DFT results

With r²SCAN (VASP), we obtain for oxygen on Ti(0001), after 172 L of O2 at 400 K a differential adsorption energy of atomic oxygen at the coverage reached of -4.74 eV and an integral adsorption energy per O atom of -5.82 eV. With kinetic Monte Carlo on r²SCAN (VASP, runs: 64), we obtain for oxygen on a monolayer of Mo on W(110), after 56 L of O2 at 300 K an O coverage of 0.65 ML. Calculations on B migration along the Si⁰-Si¹⁺-O pathway at the Si(001)/SiO2 interface (model B, entry 66: Si-Si bond length 2.44 Å, Si-O-Si bond angle 167°) in charge state +1 with HSE06 hybrid DFT yield a formation energy E_f with respect to the atom in crystalline silicon and a host of the same charge of 1.14 eV, an energy difference for the hop (final minus initial) of -1.68 eV and an activation energy for migration of 1.01 eV. Calculations on H hopping along Si⁰-Si²⁺-O at a thick Si(001)/SiO2 interface, model H (entry 20: Si-Si 2.41 Å, Si-O-Si 140°) with charge +1 with r²SCAN (VASP, on a learned potential's structure, mesh: 2) yield a formation energy E_f with respect to the atom in crystalline silicon and a host of the same charge of -1.28 eV. With r²SCAN (our DFT code, on a learned potential's structure, mesh ang: 24, spin orbit: True), we obtain for a Σ11(113) grain boundary in iridium with silicon replacing the host atom at the small-volume site a ΔE_seg per defect of -0.27 eV. Calculations on O_ads on Rh(111) covered with one monolayer of Co (strain = -4%) with the mean of r²SCAN and BEEF-vdW yield an adsorption energy E_ads of O at 1/4 monolayer of -2.80 eV, an O adsorption energy (θ = 1/4 → 1/2 ML) of -1.53 eV, an E_ads(O) from 1/2 to 1 ML of -1.64 eV and a ΔE for exchanging the top two layers in the presence of oxygen of 0.35 eV per atom. With PET-MAD (a learned potential), we obtain for a Σ17(410) grain boundary in Cu with O for its roomy atom a ΔE_seg per defect of -0.81 eV and an excess volume of 0.860 Å. Calculations on the O-decorated (20-23) grain boundary of Ru (interstitial site no. 3) with PET-MAD (a learned potential, grain ang: 16, relaxed ang: 12) yield a ΔE_seg per defect of -0.88 eV and an excess volume of 0.447 Å. With r2SCAN meta-GGA, we obtain for the P-for-Si substitution in layer 2 of a-Ti0.62(Si,Ge)0.38/Si0.5Ge0.5 interface sample 1 (site 1, NN: 2 Ge + 2 Si) a dopant-induced volume change of -1.32 Å³, an energy remaining after the dopant is removed of -4e-05 eV and an unsigned residual change in volume following dopant removal of 0.15 Å³. With r2SCAN meta-GGA, we obtain for Se for Si in plane 4 (site 3, with 2 Ge and 2 Si as neighbours) at a contact of amorphous Ti0.50(Si,Ge)0.50 on Si0.5Ge0.5, wide sample 3 a dopant-induced volume change of 6.45 Å³, an energy remaining after the dopant is removed of 0.0015 eV and an unsigned residual change in volume following dopant removal of 0.22 Å³. Calculations on P_Si in the film at the a-Ti0.33Si0.67/Si interface (sample 1, site 12, neighbors: 4 Ti, 4 Si) with r²SCAN (VASP, relaxed, cutoff ev: 450, datasets: semicore) yield a segregation energy with respect to a bulk site of -0.69 eV, an electron injection barrier shift of 0.032 eV and a dopant-induced volume change of -0.769 Å³. Calculations on a Σ27(552) grain boundary in W, second form, with F for its roomy atom and H for its tight atom with r²SCAN (our DFT code, on a learned potential's structure, mesh ang: 12) yield a ΔE_seg per defect of -0.74 eV. With the mean of r²SCAN and BEEF-vdW, we obtain for O_ads on Ni(111) covered with one monolayer of Co (strain = +1.5%) an adsorption energy E_ads of O at 1/4 monolayer of -2.73 eV and a ΔE for exchanging the top two layers in the presence of oxygen of 0.057 eV per atom. Calculations on an oxygen adlayer on an Ir(111) slab strained by +1.3% with r²SCAN (VASP, free layers: 2, k points: 18, layers: 4) yield an adsorption energy E_ads of O at 1/4 monolayer of -1.83 eV and a Δφ(θ = 1/4 ML) of 0.09 eV. With the mean of r²SCAN and BEEF-vdW, we obtain for the monolayer Pt/Ir(111) surface with oxygen adsorbed from 10 L of O2 at 450 K a differential adsorption energy of atomic oxygen at the coverage reached of -0.64 eV and an integral adsorption energy per O atom of -0.57 eV. Calculations on a Σ3(111) grain boundary in Mo with O for its roomy atom with r²SCAN (our DFT code, on a learned potential's structure, transmission mesh ang: 130) yield a grain boundary specific resistivity of 0.895 fΩ m².